Computed values

According to DFT (PBE), the (100) surface of tetragonal Mo3B2 (space group P4/mbm, #127) (film thickness 12.0 Å) has an electronic DOS in a window of about ±0.2 eV centered on the Fermi energy of 0.557 states/eV per atom.

At the DFT (PBEsol) level, the (010) surface of MnP-type palladium monosilicide (film thickness 6.8 Å) shows a surface energy per unit area of 1.58 J/m².

According to DFT-LDA, the (010) surface of monoclinic MnFe3 (space group C2/m, #12) (film thickness 6.0 Å) (remark: doubtful) has a ⟨d_NN⟩ of 2.273 angstrom, a film thickness (nucleus to nucleus) of 4.524 angstrom and a separation of the closest pair of atoms of 2.241 angstrom.

According to DFT (PBE), rhombohedral Sc3AlO6 (space group R3, #146) has a volume per atom of 11.0 A^3/atom.